Simulation summary

DFT-r2SCAN run on amorphous indium zinc oxide with an atomic In:Zn ratio of 2:1, In atom (neighbours O at 2.10, 2.12, 2.17 and 2.32 Å; H at 1.77 Å; nearest metal In at 2.98 Å; 1.77 Å from the defect) at an O vacancy with one H 2.8 Å away (charge -1; as H on metal; the missing O was bonded to 3 In; the metals nearest to the vacant site are In at 1.4 Å, Zn at 2.0 Å, Zn at 2.4 Å, In at 2.5 Å and Zn at 3.2 Å) (remark: not checked against measurements; a learned potential made the glass; the structure isn't a minimum in HSE06; it may ionize in a larger cell; metals trap two of the electrons, and in HSE06 such forms are almost never as stable as charge +1; without the cell's charged background, about 0.2 eV higher per unit of positive charge; with the core hole its sign may differ) finished: initial-state indium 1s core-electron binding energy minus its mean value in the film without defects = 0.32 eV, initial-state ΔBE(In 1s) vs. the same atom without the defect = 0.20 eV